Computed values

BePb3S3Se (R3m) was studied in PBEsol, where its V/N equals 27.5 Å3/atom. NiAs-type TiAs (P63/mmc) (started as NiAs type) was studied in r2SCAN, where its transverse wave speed c_T in a polycrystalline solid equals 3.582 km s⁻¹ and its θ_D^el equals 454.9 K. When RbCl (Fm-3m) at ambient pressure is measured, the band gap is 8.3 eV. Within PBE0, rock-salt RbCl (under an applied pressure of 1.5 GPa) is found to have a calculated electronic band gap of 7.25 eV. Within r2SCAN, TaW₃Ag (Cm) (uniaxial strain ∥ [001]: +2%, transverse dimensions constant) is found to have an average nearest-neighbor distance ⟨d_NN⟩ of 2.742 Å, a shortest Ag–X distance (X in the first shell) of 2.771 Å and a maximum first-shell bond length around silver of 3.258 Å. CuAlF₄ (Cmmm) was studied in PBEsol, where its crystal density equals 3.807 g/cc, its average nearest-neighbor distance ⟨d_NN⟩ equals 1.871 Å, its b equals 7.553 Å, its lattice constant c equals 2.838 Å and its mean Al-site bond distance (CN = 6) equals 1.837 Å. EuTiB3 (P21/m) was studied in PBE+U, where its largest atomic spin magnetic moment equals 6.730 Bohr magnetons. InGaN₂ (P3m1) (under an applied pressure of 6 GPa) was studied in r2SCAN, where its V/N equals 13.0 Å3/atom. Within r²SCAN+rVV10, In₃GaN₄ (P4̄3m) is found to have an arithmetic mean of the Voigt and Reuss shear moduli of 62.32 GPa, a Hill-averaged Young's modulus of 165.6 GPa, an elastic tensor component C11 of 204.2 GPa, an elastic tensor component C12 of 139.1 GPa and an elastic tensor component C44 of 96.04 GPa. infinite-layer CaCuO₂ was studied in SevenNet-0 (machine-learned potential), where its V/N equals 12.0 Å3/atom. Within PBEsol, Fe₂N₃ (P3̄m1) is found to have a crystal density of 6.345 g/cc, an average nearest-neighbor distance ⟨d_NN⟩ of 1.702 Å, a lattice parameter a of 2.737 Å, a lattice constant c of 6.200 Å and a mean Fe-site bond distance (CN = 6) of 2.007 Å. Within PET-OMat-S (machine-learned potential), In4AuSb5 (R3m) is found to have a V/N of 35.0 Å3/atom. Sn₆S₅Se (Amm2) (under an applied pressure of 1 GPa) was studied in PBEsol, where its maximum first-shell bond length around selenium equals 2.933 Å and its relative volume variation equals -2.216 %. Within r²SCAN+D3(BJ), In₃GaTe₂Se₂ (P3m1) (uniaxially strained by +2% along [11̄00]) is found to have a lattice parameter a of 4.164 Å, a lattice constant c of 34.20 Å, a crystal density of 5.417 g/cc, an average nearest-neighbor distance ⟨d_NN⟩ of 2.680 Å, a shortest In–X distance (X in the first shell) of 2.605 Å and a maximum first-shell bond length around indium of 2.811 Å. Within PBE, Ca₂HfZrS₆ (R3) (under an applied pressure of 2 GPa) is found to have a relative volume variation of -2.749 %. InAlSb₂ (Cm) ((100) in-plane biaxial strain of +1%, no out-of-plane cell relaxation) was studied in PBEsol+SOC, where its DOS near E_F (about ±0.2 eV) equals 0.453 states/eV per atom. Cd₄SnSiO₈ (P2/m) (with the lattice vectors of Cu₄SnSiO₈) was studied in PBE, where its average nearest-neighbor distance ⟨d_NN⟩ equals 1.966 Å. Within Tersoff (force field), GeSi5 (I-4m2) (-2.25% biaxial strain in the (001) plane, other dimensions held) is found to have a lowest ω_opt(Γ) (< 0 if imaginary) of 167.7 cm⁻¹. Within EAM (force field), C14 Laves phase TiFe₂ (P6₃/mmc) (uniaxially strained by +3% along [112̄0]) is found to have a ΔE vs. the undeformed cell of 7.879 meV per atom and a tension-positive uniaxial stress of 6.197 GPa. Ge-III (uniaxially strained by +2.4% along [110]) was studied in PBEsol, where its lowest ω_opt(Γ) (< 0 if imaginary) equals 49.25 cm⁻¹. Co₂Pd (Cmcm) (ferromagnetic) was studied in PBE, where its V/N equals 12.6 Å3/atom. Experimentally, unstrained AgInS2 (chalcopyrite, I-42d) has a band gap of 1.87 eV (direct). Within HSE06@PBE, chalcopyrite AgInS₂ (I4̄2d) ((110) in-plane biaxial strain of -3%, no out-of-plane cell relaxation) is found to have a calculated electronic band gap of 1.50 eV. Measurements on SiO2 (P6222) find a shear modulus of 41.5 GPa (beta quartz), a Young's modulus of 99.1 GPa (beta quartz), a Poisson's ratio of 0.194 (high quartz, high-temperature phase) and a longitudinal speed of sound of 6.964 km/s (β-quartz, single crystal, 1000 K, Hill average from single-crystal constants, resonance). SiO₂ (P6₂22) was studied in PBE, where its arithmetic mean of the Voigt and Reuss shear moduli equals 29.62 GPa, its Hill-averaged Young's modulus equals 82.79 GPa, its total-energy difference E − E_P3221 equals 2.22 meV per atom, its polycrystalline Poisson's ratio ν (Hill average) equals 0.398 and its longitudinal sound velocity v_l (polycrystalline) equals 8.577 km s⁻¹. Experiment gives unstrained PbCO3 (Pnma) a band gap of 4.4 eV. aragonite-type PbCO₃ ((001) in-plane biaxial strain of +2%, no out-of-plane cell relaxation) was studied in HSE06@PBE, where its calculated lowest direct band-gap energy E_dir equals 4.918 eV. W₃GaC (Pm3̄m) (with the lattice vectors of Mn₃GaC) was studied in r2SCAN, where its DOS near E_F (about ±0.2 eV) equals 0.422 states/eV per atom. Within r2SCAN, Hf₂NbTi₅Si₈ (Pmm2) ((010) plane strained biaxially by -1.2%) is found to have a lattice parameter a of 3.589 Å, a b of 7.559 Å, a lattice constant c of 9.090 Å, a crystal density of 6.154 g/cc, an average nearest-neighbor distance ⟨d_NN⟩ of 2.597 Å and a shortest Nb–X distance (X in the first shell) of 2.653 Å. YScSi₂O₇ (C2) ((001) plane strained biaxially by -1%) was studied in PBE, where its lattice parameter a equals 6.683 Å, its b equals 8.688 Å, its lattice constant c equals 4.779 Å, its crystal density equals 3.690 g/cc, its average nearest-neighbor distance ⟨d_NN⟩ equals 1.737 Å and its shortest Sc–X distance (X in the first shell) equals 2.112 Å. LaGdO₂Se (P3m1) was studied in LDA, where its largest atomic spin magnetic moment equals 6.875 Bohr magnetons. When unstrained LaCuOTe (P4/nmm) is measured, the band gap is 2.31 eV (298 K, bulk sample). LaCuOTe (P4/nmm) (+4.5% shear deformation between [110] and [001]) was studied in PBE, where its calculated electronic band gap equals 1.28 eV. GaAlAsSb (R3m) (-2% biaxial strain in the (10-10) plane) was studied in PBEsol, where its lattice constant c equals 20.09 Å, its crystal density equals 4.857 g/cc, its average nearest-neighbor distance ⟨d_NN⟩ equals 2.489 Å, its shortest As–X distance (X in the first shell) equals 2.445 Å, its maximum first-shell bond length around arsenic equals 2.515 Å and its (101̄0) out-of-plane strain equals 1.367 %. TiMoS₂Se₂ (Pm) (with the lattice vectors of WMoS₂Se₂) was studied in LDA, where its DOS near E_F (about ±0.2 eV) equals 0.659 states/eV per atom. Within PBEsol, YRuB (P-62m) (remark: doubtful) is found to have a DOS near E_F (about ±0.2 eV) of 0.729 states/eV per atom. CdSeO₄ (Cmcm) was studied in PBE+D3, where its calculated lowest direct band-gap energy E_dir equals 2.013 eV.